Crystal & Space group & System & Method & Remark & Result \\
\hline
ZrSiO$_4$ & I4$_1$/amd & $\mathrm{N_{O}}$-$\mathrm{N_{O}}$ pair & DFT-HSE06 & N_O–N_O(+4) may not be converged; the host may rearrange around N_O–N_O(+3); the host may rearrange around N_O–N_O(+4) & trap level E$_t$ − E$_v$ (4+/3+) 0.74 eV; trap depth E$_c$ − E$_t$ (4+/3+) 5.71 eV \\
InSiTe & R-3m & Br on Te's site & DFT-HSE06 & - & trap level E$_t$ − E$_v$ (1+/0) 0.88 eV; trap depth E$_c$ − E$_t$ (1+/0) 0.02 eV \\
Bi2W2O9 & Pbcn & Sn on Bi's site & DFT-HSE06 & - & trap level E$_t$ − E$_v$ (1+/1-) 2.36 eV; trap depth E$_c$ − E$_t$ (1+/1-) 1.20 eV \\
CuIn$_3$P$_2$Te$_2$ & P$\bar{4}$m2 & $\mathrm{Fe_{Cu}}$ defect & r2SCAN+rVV10 with HSE06 band edges & - & trap level E$_t$ − E$_v$ (1+/0) 0.69 eV; trap depth E$_c$ − E$_t$ (1+/0) 0.11 eV \\
SrCaSn & Pnma & $\mathrm{La_{Sr}}$ defect & DFT-HSE06 & - & trap level E$_t$ − E$_v$ (1+/0) 0.67 eV; trap depth E$_c$ − E$_t$ (1+/0) 0.00 eV \\
rutile GeO$_2$ & P4$_2$/mnm & $\mathrm{Ga_{Ge}}$-$\mathrm{As_{Ge}}$ pair & DFT-r2SCAN & at or just beyond a band edge in HSE06 & trap level E$_t$ − E$_v$ (0/2-) 3.07 eV \\
baddeleyite-type HfO$_2$ & - & $\mathrm{N_{O}}$-$\mathrm{C_{O}}$ pair & DFT-HSE06 & C_O–N_O(+7) may not be converged; the host may rearrange around C_O–N_O(+5); a level of C_O–N_O may be missing & trap level E$_t$ − E$_v$ (7+/5+) 0.23 eV; trap depth E$_c$ − E$_t$ (7+/5+) 5.46 eV \\
2H-WTe$_2$ & P6$_3$/mmc & $\mathrm{V_{W}}$ defect & r2SCAN+rVV10 with HSE06 band edges & - & trap level E$_t$ − E$_v$ (2+/1+) 0.12 eV; trap depth E$_c$ − E$_t$ (2+/1+) 1.12 eV; trap level E$_t$ − E$_v$ (1+/0) 0.33 eV; trap depth E$_c$ − E$_t$ (1+/0) 0.91 eV; trap level E$_t$ − E$_v$ (0/1-) 0.74 eV; trap depth E$_c$ − E$_t$ (0/1-) 0.50 eV \\